DFT results

Within PBEsol0, a neutral Hf vacancy (site 1 of 2) in Pb3Hf2SnO9 (P3m1) (30-atom cell) is found to have a computed widest gap near the Fermi level of 1.389 eV, a computed gap between filled and empty levels of 0.855 eV, a net spin moment of the cell of 4 μB and a largest spin moment on one atom of 0.897 μB.
Within DD-r2SCANH, a tellurium atom occupying a silicon lattice site (TeSi) in andalusite (Al₂O₅Si) (on 1 of 4 sublattice sites) is found to have a computed widest gap near the Fermi level of 6.920 eV and a computed gap between filled and empty levels of 6.920 eV. In experiments on undoped Al2O5Si (andalusite, Pnnm), the band gap is 9.2 eV (300 K, normal-incidence specular reflectance).
A neutral cadmium-site vacancy (VCd) in CdCl₂O₂PbSr (#8) (28-atom supercell) was studied in DFT-HSE06, where its computed widest gap near the Fermi level equals 2.719 eV, its computed gap between filled and empty levels equals 0.959 eV, its net spin moment of the cell equals 2 μB and its largest spin moment on one atom equals 0.583 μB.
N₆WZr₃ (#36) was studied in DFT-HSE06, where its computed widest gap near the Fermi level equals 2.500 eV and its computed gap between filled and empty levels equals 2.500 eV.
An antimony atom occupying a mercury lattice site (SbHg) in BeHgS₂ (#160) (on 1 of 13 sublattice sites) was studied in DFT-PBEsol, where its computed widest gap near the Fermi level equals 0.968 eV and its computed gap between filled and empty levels equals 0.000 eV.
A neutral chromium-on-lanthanum antisite defect (CrLa) in CrF₆La (#225) (32-atom supercell) was studied in DFT-HSE06, where its computed widest gap near the Fermi level equals 3.725 eV, its computed gap between filled and empty levels equals 3.725 eV, its net spin moment of the cell equals 15 μB and its largest spin moment on one atom equals 2.717 μB.
A nitrogen atom occupying an oxygen lattice site (NO) (6-fold site) in BiO₅RbSr₂ (#71) (on 1 of 20 sublattice sites) was studied in HISS, where its computed widest gap near the Fermi level equals 3.341 eV, its computed gap between filled and empty levels equals 3.341 eV, its net spin moment of the cell equals 1 μB and its largest spin moment on one atom equals 0.781 μB.
Pb₇SSe₄Te₂ (#12) was studied in DFT-r2SCAN, where its computed widest gap near the Fermi level equals 0.773 eV and its computed gap between filled and empty levels equals 0.773 eV.